DFT results

FeNi5Zn2C2 (space group I4/mmm) was studied in HSE06 (remark: doubtful: the run may have ended in a false, metastable or unconverged electronic or spin state), where its mixing energy relative to Fe3ZnC and Ni3ZnC in the Pm-3m structure equals 86.52 meV per atom.
Within HSE06, Fe3Ni3Zn2C2 (space group Fmmm) (remark: doubtful: the run may have ended in a false, metastable or unconverged electronic or spin state) is found to have a mixing energy relative to Fe3ZnC and Ni3ZnC in the Pm-3m structure of -54.28 meV per atom.